We ran RPBE on rescaled PBEsol geometries on the ledge along [011] on the (100) surface terminated by the Al layer of AlRu (space group No. 221) (unreconstructed, one layer high, from the vicinal (2 -1 1) surface with terraces 4.2 Å wide, second lowest-energy edge termination in PBEsol at midway chemical potentials, whose least coordinated atom is Al with 4 neighbours, with 1 more Al atom per period than the crystal and its terraces would have) (remark: the same calculation in r2SCAN+rVV10 missed its lab check) and found that its step formation energy per period (chemical potentials midway between the pure elements' limits) is 1752 meV, its step formation energy per length (chemical potentials midway between the pure elements' limits) is 410.1 meV/Å, its step formation energy per period (Ru-rich, at pure Ru's chemical potential) is 2381 meV and its step formation energy per period (Al-rich, at pure Al's chemical potential) is 1122 meV.